Computed values

amorphous Ga-Zn oxide (Ga:Zn = 2:1), O atom (neighbours Ga at 1.81 Å (which has 4 O), Ga at 1.84 Å (5 O), Zn at 2.06 Å (4 O); 3.53 Å from the defect) at an O vacancy (charge 0; the missing O was bonded to 2 Ga and 1 Zn; nearest metals Ga at 1.4 Å, Ga at 1.6 Å, Zn at 2.4 Å, Ga at 3.1 Å and Ga at 3.3 Å), 1 eV broadening, energy scale calibrated to ZnO's measured peak | LAK with a full core hole on r2SCAN geometries (remark: such values missed their lab check; a learned potential made the glass) | onset of the O K-edge absorption (where the cross-section reaches 0.25 Mb) 532.22 eV | centroid of the O K-edge absorption (over 528 to 548 eV) 538.85 eV | peak energy of the O K-edge absorption (1st of 4 peaks) 535.5 eV | peak energy of the O K-edge absorption (2nd of 4 peaks) 539.8 eV | peak energy of the O K-edge absorption (3rd of 4 peaks) 543.3 eV | peak energy of the O K-edge absorption (4th of 4 peaks) 547.3 eV
amorphous InGaZnO4 of low density (5.24 g/cm³), O atom (neighbours Ga at 1.83 Å (which has 4 O), Zn at 1.93 Å (4 O), Zn at 1.95 Å (4 O)), defect-free, quenched sample 8, 1 eV broadening, energy scale calibrated to ZnO's measured peak | r2SCAN with half a core hole (remark: such values missed their lab check; a learned potential made the glass) | onset of the O K-edge absorption (where the cross-section reaches 0.25 Mb) 532.48 eV | centroid of the O K-edge absorption (over 528 to 548 eV) 538.98 eV | peak energy of the O K-edge absorption (1st of 2 peaks) 535.0 eV | peak energy of the O K-edge absorption (2nd of 2 peaks) 546.0 eV
amorphous In-Zn oxide (In:Zn = 5:1), O atom (neighbours Zn at 1.93 Å (which has 4 O), Zn at 1.99 Å (4 O), In at 2.07 Å (6 O)), defect-free, quenched sample 2, 1 eV broadening, energy scale calibrated to ZnO's measured peak | r2SCAN with half a core hole (remark: such values missed their lab check; a learned potential made the glass) | onset of the O K-edge absorption (where the cross-section reaches 0.25 Mb) 531.12 eV | centroid of the O K-edge absorption (over 528 to 548 eV) 538.36 eV | peak energy of the O K-edge absorption (1st of 5 peaks) 533.6 eV | peak energy of the O K-edge absorption (2nd of 5 peaks) 535.8 eV | peak energy of the O K-edge absorption (3rd of 5 peaks) 539.5 eV | peak energy of the O K-edge absorption (4th of 5 peaks) 543.5 eV
gallium zinc oxide (amorphous, 5 Ga per 1 Zn), O atom (neighbours Ga at 1.85 Å (which has 4 O), Ga at 1.89 Å (5 O), Ga at 2.06 Å (6 O)), quenched sample no. 6, free of defects, convolved with a 1 eV broadening function, energies calibrated on the observed peak of ZnO | r2SCAN with a full core hole (remark: such values missed their lab check; a learned potential made the glass) | onset of the O K-edge absorption (where the cross-section reaches 0.25 Mb) 532.45 eV | centroid of the O K-edge absorption (over 528 to 548 eV) 538.57 eV | peak energy of the O K-edge absorption (1st of 4 peaks) 534.2 eV | peak energy of the O K-edge absorption (2nd of 4 peaks) 538.0 eV | peak energy of the O K-edge absorption (3rd of 4 peaks) 541.2 eV | peak energy of the O K-edge absorption (4th of 4 peaks) 543.5 eV
amorphous indium gallium zinc oxide with an atomic ratio of In:Ga:Zn = 1:1:4, O atom (of a hydroxyl; neighbours Ga at 1.92 Å (which has 5 O), Zn at 2.00 Å (4 O), In at 2.35 Å (6 O); H at 1.008 Å; 1.01 Å from the defect) at interstitial H (charge +1; as a hydroxyl; nearest metals Zn at 2.4 Å, Ga at 2.4 Å, Zn at 2.6 Å, In at 2.7 Å and Ga at 2.8 Å), broadening = 1 eV, energy calibrated to expt. ZnO peak | LAK with a full core hole on r2SCAN geometries (remark: such values missed their lab check; a learned potential made the glass; includes a lasting rearrangement of the glass) | onset of the O K-edge absorption (where the cross-section reaches 0.25 Mb) 534.10 eV | centroid of the O K-edge absorption (over 528 to 548 eV) 539.63 eV | peak energy of the O K-edge absorption (1st of 3 peaks) 535.8 eV | peak energy of the O K-edge absorption (2nd of 3 peaks) 539.4 eV | peak energy of the O K-edge absorption (3rd of 3 peaks) 546.9 eV